crystal & system & theory & r_min(Mn–Te), charge state q = +2 [Å] & r_min(Mn–As), charge state q = 0 [Å] \\
\hline
monoclinic diarsenic tritelluride & Mn interstitial defect (Mnᵢ) & r2SCAN+rVV10 & 2.82 & 2.46 \\